{"formula": "W₂N₃", "sg": "Cm", "xc": "r2SCAN", "enthalpy of formation [eV atom⁻¹]": -0.56}
{"formula": "Ag₂InGaTe₂Se₂", "sg": "C2", "xc": "r2SCAN", "shear modulus G [GPa]": 15, "elastic modulus (E) [GPa]": 41}